DFT results

Crystal	Space group	Case	Theory	Result
thallium hexafluorophosphate	R-3m	K substituting for Tl (K_{Tl}), 1 in 4	DFT (PBEsol)	substitutional energy -2.45 eV
gold	-	(110)-oriented slab, about 9 Å thick	DFT (PBEsol)	DOS within ~0.2 eV of EF 0.322 states/eV per atom